Ca2Pd3ZnSn4 in P-4m2 by DFT (r2SCAN) → ratio of absorption cross-section to particle volume for a small sphere suspended in water at wavelengths of 400 to 700 nm 28 μm²/μm³, ratio of absorption cross-section to particle volume for a small sphere suspended in water at wavelengths of 700 to 1350 nm 5.5 μm²/μm³